With r²SCAN+rVV10 on rescaled r²SCAN geometries, we obtain for C in an interstitial position (C_i) in Pd2Si (P-62m, #189) (most stable position, C coordination: 2 Si + 3 Pd, C precursor: CH4, by-product: H2) (remark: not checked against measurements) a heat of solution without zero-point correction of 3.74 eV and a solution energy with zero-point vibrational energy (ZPVE) evaluated at the r2SCAN level of 3.17 eV. Calculations on one triplet O2 molecule in Na2Si2O5 in non-crystalline form (guest in the most stable position of one cell, its centre 2.8 Å from the nearest atom of the empty glass, nearest guest–host pair O–Na at 2.62 Å) with PBE0-D3(BJ) on r²SCAN+rVV10 geometries (remark: not checked against measurements; a learned potential made the glass; the search can miss sites where the gas takes an electron or reacts) yield an E_sol (vs. free gas, < 0 if bound) of -0.04 eV. Calculations on Ir incorporated on the Ti sublattice (Ir_Ti) in TiSi (Pnma, #62) (chemical potentials bounded by the elemental phases or spontaneous vacancy formation, competing compounds not considered) with r²SCAN (remark: not checked against measurements) yield a dissolution energy of Ir from bulk Ir (Ti-rich) of 1.82 eV and a dissolution energy of Ir from bulk Ir (Si-rich) of 0.21 eV. Calculations on Os in an interstitial position (Os_i) in VN (P-6m2, #187) with PBEsol on r²SCAN geometries (remark: not checked against measurements; it pushes an atom of V off its site) yield an E_sol(Os) vs. bulk Os of 13.11 eV. Calculations on interstitial Ir in Ti5Si3 (P63/mcm) with RPBE on r²SCAN geometries (remark: not checked against measurements) yield an E_sol(Ir) vs. bulk Ir of 0.56 eV. With RPBE on r²SCAN geometries, we obtain for interstitial Nb in amorphous Ti38B25N37 (initially placed in the largest voids and relaxed, averaged over sites) (remark: not checked against measurements; a learned potential made the glass; the glass settled further at some sites) an E_sol vs. bulk Nb of -0.31 eV. With PBEsol on r²SCAN geometries, we obtain for interstitial In in amorphous MoN (initially placed in the largest voids and relaxed, averaged over sites) (remark: not checked against measurements; a learned potential made the glass) an E_sol vs. bulk In of 1.14 eV. Calculations on a substitutional Cr dopant (Cr_Re) in Re (P6_3/mmc, #194) with RPBE on r²SCAN geometries (remark: not checked against measurements) yield an E_sol(Cr) vs. bulk Cr of 0.62 eV. Calculations on interstitial P in Pd (Fm-3m) (most stable site, P next to 6 Pd, P taken from PH3 with release of H2) with RPBE on rescaled r²SCAN geometries (remark: not checked against measurements; run without spin, though r2SCAN would give the crystal moments) yield a heat of solution without zero-point correction of -1.06 eV and a solution energy with zero-point vibrational energy (ZPVE) evaluated at the r2SCAN level of -1.21 eV. With r²SCAN, we obtain for interstitial Rh in amorphous Si2N2O (charge +1, Fermi level at the gap centre, ⟨lowest-energy site⟩ averaged over the simulation cells) (remark: not checked against measurements; a learned potential made the glass; the guest binds to a flaw of the glass in some cells) an E_sol vs. bulk Rh of 3.06 eV and an insertion energy relative to an isolated Rh atom of -2.35 eV. Calculations on Zr incorporated on the Ni sublattice (Zr_Ni) in Ni2Al3 (P-3m1, #164) with RPBE on r²SCAN geometries (remark: not checked against measurements) yield a solution energy of Zr relative to bulk Zr and bulk Ni of 2.49 eV. With rev-vdW-DF2 on r²SCAN+rVV10 geometries, we obtain for one H2 molecule in amorphous In2O3 (at one cell's lowest site, centred 2.08 Å from the nearest atom of the undisturbed glass, closest contact H to O 1.89 Å) (remark: not checked against measurements; a learned potential made the glass; for the intact gas, which may also react with the glass) an E_sol (vs. free gas, < 0 if bound) of 0.47 eV. Calculations on Ge on Si's site in ZrSi2 (Cmcm) (the lowest of the inequivalent sites) with optB86b-vdW on r²SCAN geometries (remark: not checked against measurements) yield a solution energy of Ge relative to bulk Ge and bulk Si of 0.06 eV. With RPBE on r²SCAN geometries, we obtain for Fe incorporated on the Os sublattice (Fe_Os) in OsAl (Pm-3m, #221) (chemical potentials bounded by the elemental phases or spontaneous vacancy formation, competing compounds not considered) (remark: not checked against measurements) a dissolution energy of Fe from bulk Fe (Os-rich) of 0.27 eV and a dissolution energy of Fe from bulk Fe (Al-rich) of -0.45 eV. With r²SCAN+rVV10, we obtain for one Kr atom in Al3O3N in non-crystalline form (guest in the most stable position of one cell, its centre 1.56 Å from the nearest atom of the empty glass, nearest guest–host pair Kr–O at 2.78 Å) (remark: not checked against measurements; a learned potential made the glass; bonds of the glass change) an E_sol (vs. free gas, < 0 if bound) of 2.22 eV and a zero-point correction to the dissolution energy of 0.03 eV. Calculations on Sn incorporated on the Zr sublattice (Sn_Zr) in ZrB2 (P6/mmm, #191) with RPBE on r²SCAN geometries (remark: not checked against measurements; may not be converged with the cell's size) yield a solution energy of Sn relative to bulk Sn and bulk Zr of 6.41 eV.